Calculated properties

* Ba$_{2}$Au$_{3}$CuAs$_{4}$ (C222), Li at the Au position (5-fold site), 1 out of 9: r²SCAN electronic density of states near the Fermi level (within about 0.4 eV) 0.355 states/eV per atom
* La2Zn3MnGe4 (P-4m2), neutral H interstitial, 30-atom cell: PBEsol electronic density of states near the Fermi level (within about 0.4 eV) 0.393 states/eV per atom, degree of spin polarisation around E$_{F}$ -33.98 %, net magnetic moment of the simulation cell (spin only) 9.009 Bohr magnetons, largest atomic spin magnetic moment 3.109 Bohr magnetons
* BaMgZn$_{2}$Ga$_{2}$ (P$\bar{3}$m1), Al at the Zn position, 1 out of 18: HSE12s electronic density of states near the Fermi level (within about 0.4 eV) 0.400 states/eV per atom
* Ba$_{5}$GaSi$_{2}$ (I4/mcm): vdW-DF3-opt2 electronic density of states near the Fermi level (within about 0.4 eV) 0.937 states/eV per atom
* Nb$_{4}$V$_{2}$CN$_{5}$ (P3m1): SOGGA electronic density of states near the Fermi level (within about 0.4 eV) 0.364 states/eV per atom
* Y2NiAl4Si2 (I4/mmm), neutral Y vacancy, 36-atom cell: HSE06 electronic density of states near the Fermi level (within about 0.4 eV) 0.262 states/eV per atom
* HfZrInAl (P4mm), Sn at the In position, 1 out of 8: PBEsol electronic density of states near the Fermi level (within about 0.4 eV) 0.652 states/eV per atom
* Pb3Sn2HgTe6 (P-1): HSE06 electronic density of states near the Fermi level (within about 0.4 eV) 0.196 states/eV per atom
* LaY$_{3}$Ag$_{2}$ (P4/mmm): SOGGA electronic density of states near the Fermi level (within about 0.4 eV) 1.088 states/eV per atom
* Pd$_{12}$In$_{3}$Sb (P4/mmm), neutral H at an interstitial site, 32-atom host supercell: HSE06 electronic density of states near the Fermi level (within about 0.4 eV) 0.341 states/eV per atom
* Fe5Si3 (I4/mcm), Ga substituting for Si (next to 8 Fe and 2 Si), 1 in 12: r²SCAN electronic density of states near the Fermi level (within about 0.4 eV) 0.553 states/eV per atom, degree of spin polarisation around E$_{F}$ -57.25 %, net magnetic moment of the simulation cell (spin only) 39.69 Bohr magnetons, largest atomic spin magnetic moment 2.256 Bohr magnetons
* Au$_{7}$Cu$_{2}$ (P$\bar{6}$2m), neutral Cu monovacancy, 27-atom host supercell: HSE06 (remark: doubtful) electronic density of states near the Fermi level (within about 0.4 eV) 0.263 states/eV per atom